Calculated properties

When a (11-20)-oriented surface of rhombohedral NiPtO₃ (nickel platinum oxide) (space group R-3) (5.1 Å slab) is calculated with PBEsol (remark: not the ground state), the largest on-site spin moment is 0.458 μB.
When a (100)-oriented surface of tetragonal DyNi₂Ge₂ (dysprosium nickel germanide) (space group I4/mmm) (4.0 Å slab) is calculated with PET-OMat-S (machine-learned potential), the surface energy is 1.22 J m-2.
When Ca2Ni12P7 (space group P-6) is calculated with HSE12, the electronic DOS in a window of about ±0.4 eV centered on the Fermi energy is 0.352 states/eV per atom.
We ran rVV10 on a Zr atom occupying a Hf lattice site (Zr_Hf) in monoclinic ScHfTe₄ (scandium hafnium telluride) (space group P2/m) (1/4 substitution) and found that its electronic DOS in a window of about ±0.4 eV centered on the Fermi energy is 0.428 states/eV per atom.
When Cd substituting for In (site 1 of 7) in In7P5Sb2 (space group P1) (1 in 14) is calculated with mBEEF, the theoretical largest energy gap near the Fermi level is 0.247 eV and the theoretical HOMO-LUMO energy gap ΔE_HL is 0.000 eV.
When a (11-20)-oriented surface of rhombohedral ordered Mg₀.₅Hg₀.₅I (space group R-3m) (10.2 Å slab) is calculated with PBEsol, the ionization potential (IP) is 5.48 eV.
When monoclinic AgNCO (space group P2₁/m) is calculated with r2SCAN+D3(BJ), the theoretical largest energy gap near the Fermi level is 3.359 eV and the theoretical HOMO-LUMO energy gap ΔE_HL is 3.359 eV.
We ran r2SCAN on Ba2AuGa3Al4 (space group P-4m2) and found that its electronic DOS in a window of about ±0.4 eV centered on the Fermi energy is 0.325 states/eV per atom.
We ran PBEsol on the (11-20) surface of NaGaSi (space group P63/mmc) (4.1 Å film) and found that its ionization potential (IP) is 3.30 eV.
We ran HISS on the (11-20) surface of SrNi2Ge (space group R-3m) (8.2 Å film) and found that its electronic DOS in a window of about ±0.2 eV centered on the Fermi energy is 0.535 states/eV per atom.
We ran vdW-DF-C09 on a neutral Cu vacancy in CaYCu2Ge2 (space group P-3m1) (24-atom cell, from the pure elements) (remark: doubtful: it includes the strain energy of another functional's geometry) and found that its defect formation enthalpy ΔH_f is 0.95 eV.
We ran MACE-MPA-0 (machine-learned potential) on a S atom occupying a Se lattice site (S_Se) (site 2 of 4) in trigonal WTaSe₂Te₂ (space group P3m1) (1/12 substitution) (remark: doubtful: it includes the strain energy of another functional's geometry) and found that its ΔE_sub is -0.34 eV.
When a Bi atom occupying a Sb lattice site (Bi_Sb) (8-fold site) in monoclinic RbSb (rubidium antimonide) (space group P2₁/c) (1/16 substitution) is calculated with HSE06, the ΔE_sub is 0.20 eV.
When a (100)-oriented surface of tetragonal ordered Mg₀.₅Cd₀.₂₅Zn₀.₂₅Se (space group I-42m) (8.9 Å slab) is calculated with HSE06, the electron affinity χ is 5.34 eV.
We ran PBEsol on a neutral Ta-on-In antisite (next to 6 In and 6 Ta) in TaNbInC (space group P-6m2) (32-atom cell) and found that its electronic DOS in a window of about ±0.4 eV centered on the Fermi energy is 0.390 states/eV per atom.
We ran r2SCAN+SOC on a Si atom occupying a C lattice site (Si_C) (site 2 of 2) in orthorhombic ordered Hf₀.₅Ti₃.₅CN (space group Pmm2) (1/8 substitution) and found that its electronic DOS in a window of about ±0.4 eV centered on the Fermi energy is 0.532 states/eV per atom.
We ran PBEsol on monoclinic K₂ThAu₂Te₄ (potassium thorium gold telluride) (space group C2/m) (remark: doubtful) and found that its average electron effective mass is 0.60 m_e.
We ran PBEsol+DMFT on a Co atom occupying a Sn lattice site (Co_Sn) in cubic IrSn₂ intermetallic (space group Fm-3m) (1/16 substitution) and found that its largest lasting magnetic moment of any d shell in the paramagnetic regime is 1.366 μB and its highest instantaneous on-site magnetic moment of the d electrons is 1.826 μB.
We ran TM on monoclinic ordered Al₁.₅Ga₀.₅Te₅ (space group Cm) (remark: doubtful: it includes the strain energy of another functional's geometry) and found that its formation energy is -0.28 eV atom⁻¹.
When a neutral vacant Zn site (Va_Zn) in hexagonal CaZnSi (calcium zinc silicide) (space group P6₃/mmc) (cell size N_atoms = 24) is calculated with r2SCAN-L, the electronic DOS in a window of about ±0.4 eV centered on the Fermi energy is 0.243 states/eV per atom.
We ran r2SCAN on B substituting for C (next to 3 Ta and 3 V) in Ta3V2C5 (space group C2/m) (1 in 15) and found that its ΔE_sub is 0.24 eV.
We ran PBEsol on a two-dimensional crystal of monoclinic W₂O₃I₄ (space group C2/m) (2-layer) and found that its E_vac − E_F is 4.49 eV.
We ran HSE06 on a neutral vacant Sc site (Va_Sc) (8-fold site) in rhombohedral Sc₃Rh₄Ga intermetallic (space group R-3m) (32-atom host supercell, chemical potentials taken from the elemental phases) (remark: doubtful: it includes the strain energy of another functional's geometry) and found that its defect formation enthalpy ΔH_f is 3.91 eV.
When orthorhombic CoPdZrSi₂ (cobalt palladium zirconium silicide) (space group F222) is calculated with r2SCAN, the volume is 14.5 Å3/atom.
We ran r2SCAN on neutral C at an interstitial site (Cᵢ) in monoclinic Ti₁₀PdSb₅ (titanium palladium antimonide) (space group C2) (cell size N_atoms = 32) and found that its largest host-atom relaxation distance is 0.459 Å.
We ran SCAN+rVV10 on Sc4Pd4SnPb (space group P4/m) and found that its electronic DOS in a window of about ±0.4 eV centered on the Fermi energy is 0.466 states/eV per atom.
When a two-dimensional crystal of hexagonal ordered GaTe₀.₅Se₀.₅ (space group P6₃mc) (3-layer) is calculated with r2SCAN+D3(BJ) (remark: doubtful), the electron affinity χ is 4.67 eV.
When the (001) surface of Cu4MnSe4 (space group I-42m) (11.1 Å film) is calculated with optPBE-vdW, the theoretical energy gap is 0.00 eV.
We ran HSEsol on a (001)-oriented surface of monoclinic Au₅Zn₂Ga₂ intermetallic (space group C2/m) (10.5 Å slab) and found that its theoretical energy gap is 0.00 eV.
We ran HISS on the (100) surface of GaAl2N3 (space group I-4m2) (7.8 Å film) and found that its electron affinity χ is 2.69 eV.
We ran PBEsol+SOC on cubic Rb₃CrF₆ (rubidium chromium fluoride) (space group Fm-3m) and found that its largest on-site spin moment is 2.792 μB and its maximum magnitude of the site-projected orbital moment is 0.036 μB.
When orthorhombic Ta₂RuCoNi₄ intermetallic (space group Cmmm) is calculated with r2SCAN, the formation energy is -0.28 eV atom⁻¹.